{"formula": "dysprosium ruthenium iron phosphide (Dy2Ru9Fe3P7)", "sg": "P-6, hexagonal", "xc": "PBE", "ΔHf [eV atom⁻¹]": -0.7}